First-principles data

| compound | method | remark | zero-point correction to the barrier to pass through the sheet from where it lands [eV] |
|---|---|---|---|
| one N atom on free-standing graphene with a divacancy rebuilt as three pentagons and three heptagons | r2SCAN+rVV10 | bonds of the sheet break open; only between two bound sites, not for getting free; leaving the opening costs more | -0.01 |